First-principles data

MgVSi (space group P4/nmm), at 4 GPa by PET-MAD-S 1.6 (machine-learned potential) → V/N 16 Å³/atom
ordered In0.25Al0.75As (space group I-42m, #121) by PBEsol (remark: doubtful: two programs disagree under PBEsol) → V/N 24 Å³/atom
BCoLaN (space group P4/nmm, #129) by HSE06 → V/N 13 Å³/atom
GeMg6O8 (space group Fm-3m, #225), at 6 GPa by PBEsol → V/N 10 Å³/atom